Computed values

We ran rev-vdW-DF2 on WZrSeTe3 [No. 156] ([1-100] axis strained uniaxially by -2.25%) and found that its atomic volume is 26 Å3/atom. We ran DFT (PBE) on YGa4N5 [No. 166] and found that its atomic volume is 11 Å3/atom.